Simulation summary

* MoReS₂Te₂ (space group P3m1), +1.6% biaxial strain in the (0001) plane: PBE+D3(BJ) density of states within about 0.2 eV of the Fermi level 0.478 states/eV per atom, energy relative to the unstrained cell 5.006 meV/atom, mean in-plane stress, positive in tension 2.423 GPa
* Hf₃N₄V (space group Pm-3m), on the lattice of Hf3TiN4: GGA-PBEsol (remark: doubtful) spin polarisation near the Fermi level 25.86 %
* ClPPbSr, nanosheet: GLLB-SC theoretical smallest direct gap 2.824 eV
* sulvanite Cu₃NbS₄ (space group P-43m), +2% uniaxial strain along [001]: DFT-LDA lowest optical phonon at the zone centre (negative if imaginary) 89.80 cm⁻¹
* AuInSTe (space group R3m), at 4.5 GPa: GGA-PBEsol (remark: doubtful: the average over energy may be far from the value at the Fermi level itself, and can even change the other way) density of states within about 0.2 eV of the Fermi level 0.081 states/eV per atom
* CuGaTe₂ (space group P4/mmm): GGA-PBEsol formation energy -0.09 eV/atom [lab value: CuGaTe2 (I-42d): formation enthalpy -168.2 kJ/mol]
* CrN₄Ru₂W (space group P3m1): AM05 (remark: not the ground state; doubtful: differences from other cells or methods may come from unequal k-meshes, smearings or other settings) density of states within about 0.2 eV of the Fermi level 0.782 states/eV per atom, spin polarisation near the Fermi level 15.76 %, largest spin moment on one atom 1.185 μB
* CdS₂TeZn₂ (space group P3m1), -0.5% biaxial strain in the (11-20) plane: GGA-PBEsol lattice constant a 4.034 Å, lattice constant c 20.04 Å, density 5.088 g/cm³, mean distance to the nearest neighbour 2.424 Å, shortest distance from Cd to its first shell of neighbours 2.502 Å, longest distance from Cd to its first shell of neighbours 2.740 Å
* GeNa₂O₃ (space group Cmc2₁): GW (G₀W₀@PBE) theoretical band gap 5.70 eV
* Cu2Sb-type AlGeMn (space group P4/nmm), -1% uniaxial strain along [001]: GGA-PBEsol lattice constant a 3.858 Å, lattice constant c 5.770 Å, density 5.976 g/cm³, mean distance to the nearest neighbour 2.496 Å, shortest distance from Al to its first shell of neighbours 2.503 Å, longest distance from Al to its first shell of neighbours 2.730 Å [lab value: unstrained AlGeMn (tetragonal, P4/nmm): a = 3.91, c = 5.943 Å (X-ray diffraction), density 5.65 g/cm³]
* HfO₄Zr (space group Cmmm), +1.6% uniaxial strain along [001]: GGA-PBEsol lowest optical phonon at the zone centre (negative if imaginary) 106.0 cm⁻¹, mean electronic relative permittivity 4.963, long-wavelength refractive index (mean over directions) 2.228
* LiLaHfTiO6 (space group F-43m), at 10 GPa: DFT-LDA electron effective mass 0.58 m_e
* AsCoPdSb (space group Pmm2), -1.2% biaxial strain in the (001) plane: PET-OMAD-S (machine-learned potential) energy relative to the unstrained cell 2.441 meV/atom, mean in-plane stress, positive in tension -1.970 GPa
* CrGe₂Si₂W (space group Amm2): GGA-PBE formation energy -0.09 eV/atom
* PdNiGe2 (space group P21/m): GGA-PBEsol volume 14.5 Å³/atom
* As₂S₃Sc₂SeTe₂, nanosheet, on the lattice of Sc2Sb2SeS3Te2: GGA-PBEsol (remark: doubtful) ionization potential 6.07 eV
* STi (space group F-43m): r²SCAN density of states within about 0.2 eV of the Fermi level 1.290 states/eV per atom, mean Fermi velocity 2.134 10⁵ m/s, spin polarisation near the Fermi level 59.31 %, largest spin moment on one atom 1.088 μB
* YIn3Al2N6 (space group Cm): PBE+D2 theoretical band gap 0.86 eV
* VSn4S9Se (space group P3m1): GGA-PBE magnetic moment 0.07 μB/atom
* BaO₆SrTi₂ (space group R3m), -1% biaxial strain in the (0001) plane: GGA-PBEsol lowest optical phonon at the zone centre (negative if imaginary) 87.57 cm⁻¹, mean electronic relative permittivity 6.282, long-wavelength refractive index (mean over directions) 2.506 [lab value: Ba0.5Sr0.5TiO3 (alloy, Pm-3m): electronic permittivity 5.72 (298 K, square of refractive index, film deposited at 40% OMR, refractive index squared), refractive index 2.37 (film, at 600 nm, 298 K)]
* Mo₂SSe₂Te (space group P3m1), P3m1 order with 23% unlike pairs: rev-vdW-DF2 volume 21.0 Å³/atom
* Cd₅Se₂Te₃ (space group I-4m2), at 3 GPa: GGA-PBE lattice constant a 4.481 Å, lattice constant c 31.29 Å, density 5.829 g/cm³, mean distance to the nearest neighbour 2.721 Å, shortest distance from Cd to its first shell of neighbours 2.652 Å, longest distance from Cd to its first shell of neighbours 2.790 Å
* O₆SrTlV₂ (space group P4/mmm): PBE+U lattice constant a 5.519 Å, lattice constant c 3.930 Å
* Hf2ZrSiO8 (space group Cm), at 5 GPa: GGA-PBE (remark: doubtful) electron effective mass 2.99 m_e
* Na₂NiO₄Ti (space group P2/m), +1.5% biaxial strain in the (100) plane: r²SCAN magnetic moment 0.25 μB/atom
* anti-Ruddlesden-Popper Sr4Sb2O (space group I4/mmm): GGA-PBE bulk modulus 41 GPa
* Li₄Mn₃O₁₆Ti₅ (space group Cm): PBE+U lattice constant a 10.59 Å, lattice constant b 5.873 Å, lattice constant c 9.658 Å, β of the conventional cell 92.10 °
* GaInSTe (space group Pm), +2.4% biaxial strain in the (001) plane, other dimensions held: HSE06@PBE theoretical band gap 1.29 eV
* SeTeTi (space group P-3m1), +2% biaxial strain in the (0001) plane, other dimensions held: DFT-LDA energy relative to the unstrained cell 6.114 meV/atom, mean in-plane stress, positive in tension 2.279 GPa
* Na₃PSe₃ (space group P2₁3): GGA-PBE theoretical smallest direct gap 2.192 eV
* CNb (space group Fm-3m), on the lattice of VC: WC density of states within about 0.2 eV of the Fermi level 0.288 states/eV per atom, mean Fermi velocity 9.549 10⁵ m/s
* rhombohedral double perovskite Ba₂IrLaO₆, +1.2% biaxial strain in the (0001) plane: rSCAN density of states within about 0.2 eV of the Fermi level 0.305 states/eV per atom, spin polarisation near the Fermi level -99.99 %, largest spin moment on one atom 1.206 μB